At the r2SCAN+rVV10 on rescaled r2SCAN geometries level, the phosphorus interstitial in ZrSi₂ (zirconium disilicide) in Cmcm, #63 (most stable configuration, P chemical potential from PH₃ (reactant) and H₂ (product)) (remark: not checked against measurements) shows a solution energy (without zero-point energy) of 2.83 eV and a solution energy (with zero-point energy from r2SCAN) of 2.64 eV.

At the ωB97M-V/C-PCM//B3LYP-D4 level, the aqueous cleavage of the Ti-O bond of Ti(OH)3-OTi(OH)3 (a cluster model of TiO2) by HF2⁻ (6 further explicit waters, etchant at 1 mol/L, a path on which the metal first binds the new group) (remark: this method missed its lab check; the change with temperature is unreliable; a lower path may exist; the metal has fewer neighbors than in many solids, so may react far more easily than its film; the metal may hold too few waters; ωB97M-V's barriers on metals are below measured ones; forms with a further bridge, which can be much lower, were left out) shows a log10 of the Eyring rate per bond in s⁻¹ (80 °C, 1 mol/L of etchant) of 6.7.